Computed values

Task: estimate the r2SCAN meta-GGA result for Mo3S2Te6W (Pm) (remark: doubtful: it includes the strain energy of another functional's geometry).
Answer: energy relative to the composition-weighted average of WMo3Te8 and WMo3S8 in their Pmm2 forms 29.41 meV atom⁻¹